Q: What does DD-r2SCAN give for a Na dopant on a Hf site (NaHf) in monoclinic HfO2 (P21/c) (spin magnetic moments of 2 and 1 μB in charge states +1 and 0, respectively) (remark: the same atoms are lower as another defect; one vibration describes it poorly; such values missed their lab check)?
A: The effective phonon energy (charge +1, along the +1/0 configuration coordinate) is 24 meV, the Huang Rhys factor (charge 0, from the geometry of charge +1) is 61, the effective phonon energy (charge 0, along the +1/0 configuration coordinate) is 23 meV and the emission width at 0 K (electron capture at charge +1) is 0.50 eV.